crystal	symmetry	method	length of lattice vector a [angstrom]	c lattice constant [angstrom]
KGe3VO9	P-6c2	PBE+U	6.975	10.05